Computed values

Compound & Symmetry & System & Theory & Result \\
\hline
YbAgO2 & R-3m & neutral Yb vacancy, 28-atom cell & r2SCAN+D3(BJ) & N(E) within ~0.4 eV of EF 1.899 states/eV per atom \\
MgV4O8 & Pm & - & r2SCAN & N(E) within ~0.4 eV of EF 0.415 states/eV per atom; DOS spin polarization near EF 100 %; highest spin moment of any atom 1.393 Bohr magnetons \\
tetragonal BaTiP₂ & P4/nmm, no. 129 & - & TASK & N(E) within ~0.4 eV of EF 0.117 states/eV per atom \\
tetragonal LaRhGa₅ & P4/mmm, no. 123 & Zn substituting for Ga (12-fold site), 1 of 20 replaced & PBEsol & N(E) within ~0.4 eV of EF 0.338 states/eV per atom \\
hexagonal W₂Ru₃Co₃ & P6̄m2, no. 187 & - & mBEEF & N(E) within ~0.4 eV of EF 0.757 states/eV per atom \\
orthorhombic SrSnZnSb₂ & Cmc2₁, no. 36 & - & LDA & N(E) within ~0.4 eV of EF 0.177 states/eV per atom \\
monoclinic Mg₃Ag₂Ga₉ & C2/m, no. 12 & In substituting for Ag, 1 of 4 replaced & PBEsol & N(E) within ~0.4 eV of EF 0.334 states/eV per atom \\
tetragonal SrCa₃Pd₄ & P4/mmm, no. 123 & neutral Sr vacancy, calculated in a cell of 32 atoms & r2SCAN & N(E) within ~0.4 eV of EF 0.388 states/eV per atom \\
face-centered cubic rhodium & - & substitutional Mg, 1 of 27 replaced & r2SCAN & N(E) within ~0.4 eV of EF 1.335 states/eV per atom \\
orthorhombic MgIr₂Sn₂ & Pmmn, no. 59 & neutral Mg vacancy, calculated in a cell of 30 atoms & HISS & N(E) within ~0.4 eV of EF 0.318 states/eV per atom \\
orthorhombic SrMg₄Zn & Pmma, no. 51 & - & HSE06 & N(E) within ~0.4 eV of EF 0.431 states/eV per atom \\
Ti2PSb & P63/mmc & - & r2SCAN+SOC & N(E) within ~0.4 eV of EF 0.453 states/eV per atom \\
rhombohedral Ca₂Rh₃As & R3̄m, no. 166 & Au substituting for Rh, 1 of 12 replaced & r2SCAN & N(E) within ~0.4 eV of EF 0.471 states/eV per atom \\
rhombohedral Ti₄Ir₂Co & R3̄m, no. 166 & - & HSE06 & N(E) within ~0.4 eV of EF 0.472 states/eV per atom; DOS spin polarization near EF 24.64 %; highest spin moment of any atom 1.825 Bohr magnetons \\
hexagonal scandium monosulfide & P6₃/mmc, no. 194 & Y substituting for Sc, 1 of 18 replaced & r2SCAN & N(E) within ~0.4 eV of EF 0.547 states/eV per atom \\
La2Ir3Ga & R-3m & Pt substituting for Ir, 1 in 12 & r2SCAN+rVV10 & N(E) within ~0.4 eV of EF 0.513 states/eV per atom \\